Computed values

According to r2SCAN+rVV10, SiMe2Cl2 adsorbed on Si(100)-(2×1), with one OH and one H on each dimer, and every OH on the same side of the row (molecularly adsorbed at 0.85 per nm²) has a smallest H-acceptor separation among surface-donated O-H···Cl hydrogen bonds of 2.24 Å and a largest change in Si–Cl bond distance upon adsorption of 0.031 Å.
According to RPBE on PBEsol geometries, niobium replacing molybdenum at the 71-degree mixed (1/2)⟨111⟩ dislocation in cubic molybdenum (Mo) (space group Im-3m) (b = 1/2⟨111⟩, ξ ∥ ⟨111⟩, (110) glide plane, defect repeated periodically every 8.1 Å along the line) (remark: the same calculation in r2SCAN missed its lab check in other metals) has a binding energy to the dislocation (positive = attractive) of 0.24 eV.
According to ωB97M-V/SMD//B3LYP-D4, the aqueous cleavage of the Si-C bond of Si(OH)3-CH2SiH3 (a cluster model of SiC or SiCO) by OH⁻ (3 further explicit waters, etchant at 1 mol/L, associative path) (remark: this method missed its lab check) has a largest free energy barrier at 25 °C measured from the reactants or any preceding minimum of 96.5 kJ mol⁻¹, a log10(k_Eyring/s⁻¹) per bond at 25 °C with 1 mol/L etchant of -4.1 and a log10 k_Eyring (second order, per bond, k in L mol⁻¹ s⁻¹, dilute limit, 25 °C) of -2.9.
According to DFT-r2SCAN, polar orthorhombic (Pca21) ZrO2 with N on 3.12% of the anion sites and compensating vacancies on 1.56% of the O sites ((001) film at -2% biaxial strain, Zr32O61N2 cell, single domain, axis 1 the long one and 3 along the polarization as counted from fluorite) (remark: not checked against measurements; functionals disagree widely) has a piezoelectric charge constant d33,f of a clamped film, perpendicular to the film plane of -0.96 pm/V.
At the transition-state theory with Eckart tunneling on PW6B95-D3(BJ)//ωB97X-D3(BJ) level, the gas-phase oxidative-addition pathway from NiCl2 + Si2H6 to Ni(SiH3)2Cl2 (remark: the same calculation in ωB97M-V missed its lab check on rates; spin-contaminated; part of the path wasn't followed, so the barrier may be higher; needs a change of spin, so may be far slower; may be far slower at low pressure; a path in another spin may be far faster) shows a log10 of the high-pressure-limit rate constant (cm³ molecule⁻¹ s⁻¹) for the singlet pathway at 100 °C of -16.1, a log10 of the high-pressure-limit rate constant (cm³ molecule⁻¹ s⁻¹) for the singlet pathway at 200 °C of -15.7, a log10 of the high-pressure-limit rate constant (cm³ molecule⁻¹ s⁻¹) for the singlet pathway at 300 °C of -15.3 and a log10 of the high-pressure-limit rate constant (cm³ molecule⁻¹ s⁻¹) for the singlet pathway at 400 °C of -15.1.
According to HSE06 ΔSCF on r2SCAN geometries, Ga_{Al} in wurtzite aluminum nitride (space group P63mc) (charge 0, atom: Al with 4 N at 1.88 to 1.90 Å, 3.1 Å from the defect) (remark: such values missed their lab check, which had only other elements) has an Al 2p core-level shift relative to the perfect crystal of -0.03 eV.
At the HSE06-D3(BJ)//r2SCAN+rVV10 level, the reaction O-H* + MoF6 → O-MoF5* + HF on Cu2O(100) with 5.6 bridging OH/nm² (model of native copper oxide) (lateral cell area: 1.43 nm²) (remark: not checked against measurements; a structure isn't fully relaxed; its electronic state is in doubt) shows a reaction energy including product desorption, relative to the separated reactants of -1.37 eV and a by-product desorption energy of 0.58 eV.
According to DFT-r2SCAN, an H atom (neighbours Zn at 1.80 Å (which has 4 O), Zn at 1.88 Å (3 O), In at 2.06 Å (4 O); nearest O at 2.61 and 2.76 Å) at an O vacancy holding one H (charge +1; as H on metal; the missing O was bonded to 1 In and 3 Zn; nearest metals Zn at 1.9 Å, Zn at 2.0 Å, In at 2.0 Å, Zn at 2.8 Å and Zn at 3.3 Å) in amorphous InGaZnO4 (remark: such values missed their lab check, which had only other elements; a learned potential made the glass; includes a lasting rearrangement of the glass) has a C_Q(²H) of -0.034 MHz and an electric field gradient asymmetry parameter of 0.33.